Q: What does hybrid DFT (HSE06) give for S on the O site (S_O) in quartz (SiO2) (space group P3_221, no. 154) (charge +1, spin 1/2, about C1 symmetry)?
A: The total net spin on oxygen atoms is 0.17 electrons, the total net spin on sulfur atoms is 0.83 electrons and the total net spin on silicon atoms is -0.01 electrons.